First-principles data

Within transition-state theory on rev-vdW-DF2//r2SCAN+rVV10, the reaction Zr(NMe2)4 → C8H23N4Zr* + H* (by C-H scission; Zr(NMe2)4 = tetrakis(dimethylamido)zirconium) on clean Cu(111) (0.88 nm² cell, gas at 10 Pa) (remark: this method missed its lab check on sticking probabilities; crowded by its periodic images; with estimated vibrations) is found to have an Arrhenius activation energy of the reaction from the adsorbed state at 250 °C of 0.61 eV, a lg(k/s⁻¹) for the reaction starting from the adsorbed state, 250 °C of 8.3, a log10 of the rate constant of the reverse reaction in s⁻¹ at 250 °C of 11.6 and a log10 of the reaction probability per impingement at T = 250 °C of -1.1. CF adsorbed on bare C54-TiSi2(001) (coverage 0.64 per nm², intact) was studied in optB88-vdW (remark: the thin slab distorts; the surface is metastable, as it has a lower form; at best metastable, as a reacted form is lower in r2SCAN+rVV10), where its shortest C(adsorbate)-Si(surface) bond length equals 1.86 Å.